DFT results

LDA predicts that copper [No. 225] has an electronic density of states near the Fermi level (within about 0.2 eV) of 0.288 states/eV per atom and an average v_F of 11.11 10⁵ m/s.
PBEsol gives MnVO3 [No. 148] (remark: doubtful) an electronic density of states near the Fermi level (within about 0.2 eV) of 0.399 states/eV per atom and a spin polarization near the Fermi level of -89.46 %.
r²SCAN predicts that ordered W0.5Mo0.5N [No. 156] (remark: doubtful: the average over energy may be far from the value at the Fermi level itself, and can even change the other way) has an electronic density of states near the Fermi level (within about 0.2 eV) of 0.641 states/eV per atom.
PBEsol gives ScCuZn [No. 63] an electronic density of states near the Fermi level (within about 0.2 eV) of 0.581 states/eV per atom, a G_H of 43.54 GPa, an aggregate Young's modulus Y (VRH) of 114.3 GPa, a Poisson's ratio (Hill) of 0.313, a longitudinal wave velocity of the polycrystalline aggregate of 5.102 km s⁻¹ and an aggregate shear-wave velocity V_S of 2.661 km s⁻¹.